At the LAK with a full core hole on r2SCAN geometries level, an O atom (of a hydroxyl; neighbours Zn at 2.07 Å (which has 5 O), Zn at 2.09 Å (5 O), In at 2.26 Å (7 O); H at 0.988 Å; 0.99 Å from the defect) at interstitial H (charge +1; as a hydroxyl; nearest metals Zn at 2.2 Å, Zn at 2.4 Å, Zn at 2.7 Å, In at 2.7 Å and In at 2.9 Å) in amorphous InGaZnO4 (remark: such values missed their lab check; a learned potential made the glass) shows an O K-edge XAS onset shift vs. the same atom in the defect-free structure of 1.76 eV and a shift of the intensity-weighted mean energy of the O K-edge absorption vs. the same atom with the defect absent of 0.63 eV.